Simulation summary

When cubic zirconium tin oxide (Zr3SnO8) (space group P-43m) is calculated with r2SCAN meta-GGA, the incompressibility is 224 GPa. When Ir5CuGa4 (space group P4/mmm) is calculated with r2SCAN meta-GGA, the incompressibility is 247 GPa. We ran r²SCAN+rVV10 on monoclinic AgGe3Te4 (space group Pm) and found that its incompressibility is 46 GPa. We ran r2SCAN meta-GGA on tetragonal tantalum tungsten nitride (TaWN) (space group P4/nmm) and found that its incompressibility is 340 GPa. When GdIn (space group Pmmm) is calculated with r2SCAN meta-GGA, the incompressibility is 58 GPa. We ran r2SCAN meta-GGA on orthorhombic Y4N2S3 (space group Pnnm) and found that its incompressibility is 75 GPa. We ran r2SCAN meta-GGA on La6RuRhIn2 (space group R-3) and found that its incompressibility is 50 GPa. When trigonal yttrium zirconium nitride (YZr2N3) (space group P-3m1) is calculated with r2SCAN meta-GGA, the incompressibility is 231 GPa. We ran r2SCAN meta-GGA on tetragonal ordered Ta0.5Nb0.5Ir3 (space group P4/mmm) and found that its incompressibility is 346 GPa. When BaSr2SnO5 (space group Immm) is calculated with r2SCAN meta-GGA, the incompressibility is 109 GPa. We ran r²SCAN+rVV10 on tetragonal silver magnesium tin selenide (Ag2MgSnSe4) (space group I-42m) and found that its incompressibility is 52 GPa. When hexagonal intermetallic Hf3NiPd2Al3 (space group P-62m) is calculated with r2SCAN meta-GGA, the incompressibility is 156 GPa. When tetragonal intermetallic SrSc2Pt3 (space group P4/mmm) is calculated with r2SCAN meta-GGA, the incompressibility is 104 GPa. We ran r²SCAN+U on triclinic barium iron oxide (Ba2Fe3O8) (space group P-1) and found that its incompressibility is 91 GPa. When orthorhombic intermetallic FeCo2Al8 (space group Immm) is calculated with r2SCAN meta-GGA, the incompressibility is 130 GPa. When La2CuZn4Al3 (space group P-4m2) is calculated with r2SCAN meta-GGA, the incompressibility is 79 GPa. We ran r2SCAN meta-GGA on tetragonal Cu2NiAsS4 (space group I-42m) and found that its incompressibility is 78 GPa. When tetragonal lanthanum silver gold germanide (LaAgAuGe2) (space group I-4m2) is calculated with r2SCAN meta-GGA, the incompressibility is 95 GPa. We ran r2SCAN meta-GGA on hexagonal dysprosium nickel arsenide (Dy2NiAs2) (space group P63/mmc) and found that its incompressibility is 104 GPa. We ran r²SCAN+U on trigonal silver cobalt iridium fluoride (AgCoIrF6) (space group P-31c) and found that its incompressibility is 54 GPa. We ran r2SCAN meta-GGA on orthorhombic intermetallic LuAu3 (space group Pmmn) and found that its incompressibility is 125 GPa. We ran r²SCAN+rVV10 on SbBO3 (space group P21/c) and found that its incompressibility is 37 GPa. When tetragonal intermetallic Ti3TaMn2 (space group P4/mmm) is calculated with r2SCAN meta-GGA, the incompressibility is 126 GPa. When cubic intermetallic SrTl3 (space group Pm-3m) is calculated with r2SCAN meta-GGA, the incompressibility is 33 GPa.